adsorbed layer of atomic oxygen on the Al-terminated RuAl(100) surface, O coverage of 9.8 atoms/nm²; BEEF-vdW on rescaled rev-vdW-DF2 geometries (remark: the same calculation in rev-vdW-DF2 missed its lab check on pure metals; the layer reconstructs the surface, and other reconstructions may be lower); integral adsorption energy per O atom relative to gaseous H2O − H2, negative if exothermic -1.06 eV
O-covered Ru(10-10) surface, O coverage of 14.4 atoms/nm²; rev-vdW-DF2 (remark: this method missed its lab check on pure metals; metastable, as a structure with a displaced host atom lies lower); integral adsorption energy per O atom relative to gaseous H2O − H2, negative if exothermic 0.26 eV
layer of O adatoms on Co/Si-terminated CoSi2(110), O coverage of 4.9 atoms/nm²; r2SCAN+rVV10 on rescaled rev-vdW-DF2 geometries (remark: the same calculation in rev-vdW-DF2 missed its lab check on pure metals); integral adsorption energy per O atom relative to gaseous H2O − H2, negative if exothermic -1.26 eV